Calculated properties

HSE06 predicts that a CdZn<sub>4</sub>S<sub>2</sub>Te<sub>3</sub>(010) slab (space group Cm, No. 8) (6.2-Å-thick slab) has a computed minimum direct band gap of 2.778 eV.

r2SCAN predicts that HfZrSi<sub>2</sub>C<sub>4</sub> (space group P3m1, No. 156) has a volume per atom of 13 Å3/atom.

HLE17 gives Zn<sub>4</sub>SeTe<sub>3</sub> (space group Pmm2, No. 25) a computed largest eigenvalue gap in the neighborhood of the Fermi level of 1.685 eV and a computed HOMO-LUMO energy gap ΔE<sub>HL</sub> of 1.685 eV.

DD-r2SCANH gives K<sub>2</sub>HSBr (space group P2<sub>1</sub>/m, No. 11) a computed largest eigenvalue gap in the neighborhood of the Fermi level of 6.542 eV and a computed HOMO-LUMO energy gap ΔE<sub>HL</sub> of 6.542 eV.

PBEsol predicts that the (001) surface plane of gold mercury sulfide AuHgS (space group C2/m, No. 12) (12.9-Å-thick slab) (remark: doubtful: the k-mesh, or the interpolation on it, may be too coarse) has a work function φ of 4.7 eV.

HSE06 gives intermetallic Nb<sub>14</sub>MoRh (space group P4/mmm, No. 123) a density of electronic states g(E) within roughly 0.4 eV on either side of the Fermi level of 0.864 states/eV per atom.

HSEsol predicts that the (11-20) surface of HgZn2S3 (space group R3m) (5.8 Å film) has a computed band gap E<sub>g</sub> of 2.9 eV.

HSE12 gives LaPbO<sub>2</sub>Cl (space group P2<sub>1</sub>/m, No. 11) a computed minimum direct band gap of 4.712 eV.

r2SCAN predicts that tetragonal BaAcO2I (space group I4mm, no. 107) has a bulk modulus of 35 GPa.

HSE06 gives an intermetallic CoAg(11-20) slab (space group P3m1, No. 156) (4.0-Å-thick slab) (remark: doubtful: it includes the strain energy of another functional's geometry) a surface energy γ of 1.2 J/m².

PBEsol predicts that intermetallic CrMnRh<sub>6</sub> (space group P4/mmm, No. 123) has a lattice parameter a of 5.291 Å and a lattice parameter c of 3.738 Å.

GAM predicts that the (100) surface plane of praseodymium palladium silicide (PrPd2Si2) (space group I4/mmm) (4.1 Å film) (remark: not the ground state) has a density of electronic states g(E) within roughly 0.2 eV on either side of the Fermi level of 2.402 states/eV per atom, a spin polarisation near the Fermi level of 65.19 % and a highest spin moment of any atom of 2.389 μB.